First-principles data

Q: What does r2SCAN on HSE06 geometries give for a vacant Si site neighboring the H interstitial in 3C-silicon carbide in F-43m, cubic (3C polytype, charge 0, spin 3/2, about C3v symmetry, nucleus: C with 1 H at 1.10 Å and 3 Si at 1.87 Å, 3.34 Å from the atom with the most spin) (remark: a state with opposed spins is lower; not HSE06's ground state; in a test radical the isotropic part was over 25% off the all-electron value)?
A: The isotropic ¹³C hyperfine coupling a is 6.52 MHz and the axial ¹³C hyperfine coupling b (A∥ = a + 2b) is 1.97 MHz.